Simulation summary

| Compound | Space group | Case | Theory | Remark | Result | experiment |
|---|---|---|---|---|---|---|
| InGaB2N4 | I-42m, tetragonal | (110) biaxial strain, ε = +0.8% | PET-OMat-S (machine-learned potential) | - | direction-averaged lattice contribution to the thermal conductivity at 300 K 20.73 W/mK; κ_l,avg (300 K, no isotope scattering) 20.96 W/mK | - |
| 4H-zinc monosulfide | P6_3mc, hexagonal | [11-20] axis strained uniaxially by -2.4% | PET-OMat-S (machine-learned potential) | - | direction-averaged lattice contribution to the thermal conductivity at 300 K 27.54 W/mK; phonon thermal conductivity perpendicular to the c-axis at 300 K 28.56 W/mK; lattice contribution to the c-axis thermal conductivity at 300 K 25.48 W/mK; κ_l,avg (300 K, no isotope scattering) 29.84 W/mK | unstrained ZnS (sphalerite, F-43m): thermal conductivity 26.6 W/(m K); unstrained ZnS (wurtzite, P63mc): thermal conductivity 27 W/(m K) (in the basal plane); unstrained ZnS (zincblende, F-43m): thermal conductivity 26.4 W/(m K) (273 K, mineral) |
| Mg4Te3S | P-43m, cubic | - | PET-MAD-S 1.6 (machine-learned potential) | - | direction-averaged lattice contribution to the thermal conductivity at 300 K 13.05 W/mK; κ_l,avg (300 K, no isotope scattering) 14.09 W/mK | - |
| GaAl2Sb3 | Cmc21 | - | PET-MAD-S 1.6 (machine-learned potential) | - | direction-averaged lattice contribution to the thermal conductivity at 300 K 31.34 W/mK; κ_l,avg (300 K, no isotope scattering) 31.93 W/mK | - |
| lithium niobate-type zinc metagermanate | - | - | PBEsol | - | direction-averaged lattice contribution to the thermal conductivity at 300 K 9.834 W/mK; phonon thermal conductivity perpendicular to the c-axis at 300 K 9.713 W/mK; lattice contribution to the c-axis thermal conductivity at 300 K 10.07 W/mK; κ_l,avg (300 K, no isotope scattering) 10.02 W/mK | - |
| trilithium tantalate (Li3TaO4) | C2/m, monoclinic | (001) biaxial strain, ε = -3% | PET-MAD-S 1.6 (machine-learned potential) | - | direction-averaged lattice contribution to the thermal conductivity at 300 K 10.51 W/mK; κ_l,avg (300 K, no isotope scattering) 10.57 W/mK | - |
| rock-salt gallium mononitride | - | - | PET-OMat-S (machine-learned potential) | - | direction-averaged lattice contribution to the thermal conductivity at 300 K 6.880 W/mK; κ_l,avg (300 K, no isotope scattering) 6.910 W/mK | GaN (phase not stated): thermal conductivity 230 W/(m K) (single crystal, 298 K, freestanding, 200 um thick, steady-state four-probe) |
| Rb2HgO2 | I4/mmm, tetragonal | (110) biaxial strain, ε = -3% | PET-OMat-S+D3(BJ) (machine-learned potential) | - | direction-averaged lattice contribution to the thermal conductivity at 300 K 1.953 W/mK; phonon thermal conductivity perpendicular to the c-axis at 300 K 1.598 W/mK; lattice contribution to the c-axis thermal conductivity at 300 K 2.662 W/mK; κ_l,avg (300 K, no isotope scattering) 1.958 W/mK | - |
| InAlN2 | R-3m, rhombohedral | (0001) biaxial strain, ε = +2.4% | PBEsol | doubtful | direction-averaged lattice contribution to the thermal conductivity at 300 K 7.537 W/mK; phonon thermal conductivity perpendicular to the c-axis at 300 K 6.911 W/mK; lattice contribution to the c-axis thermal conductivity at 300 K 8.790 W/mK; κ_l,avg (300 K, no isotope scattering) 7.542 W/mK | - |
| ZnCdO2 | P-4m2, tetragonal | - | PBEsol | doubtful: two programs disagree under PBEsol | direction-averaged lattice contribution to the thermal conductivity at 300 K 17.60 W/mK; phonon thermal conductivity perpendicular to the c-axis at 300 K 19.62 W/mK; lattice contribution to the c-axis thermal conductivity at 300 K 13.55 W/mK; κ_l,avg (300 K, no isotope scattering) 18.63 W/mK | - |
| 2H-SiC | P63mc | - | PET-OMAD-S (machine-learned potential) | - | direction-averaged lattice contribution to the thermal conductivity at 300 K 491.1 W/mK; phonon thermal conductivity perpendicular to the c-axis at 300 K 519.1 W/mK; lattice contribution to the c-axis thermal conductivity at 300 K 435.1 W/mK; κ_l,avg (300 K, no isotope scattering) 554.4 W/mK | SiC (6H, P63mc): thermal conductivity 490 W/(m K) (single crystal, in the basal plane, 300 K, high purity), thermal conductivity 273 W/(m K) (single crystal, along c, 300 K, semi-insulating); SiC (hexagonal (listed as wurtzite), P63mc): thermal conductivity 4.9 W/(cm K), or 490 W/(m K) |
| BaCu2O2 | I4_1/amd, tetragonal | - | r2SCAN | - | direction-averaged lattice contribution to the thermal conductivity at 300 K 2.980 W/mK; phonon thermal conductivity perpendicular to the c-axis at 300 K 3.333 W/mK; lattice contribution to the c-axis thermal conductivity at 300 K 2.275 W/mK; κ_l,avg (300 K, no isotope scattering) 2.996 W/mK | - |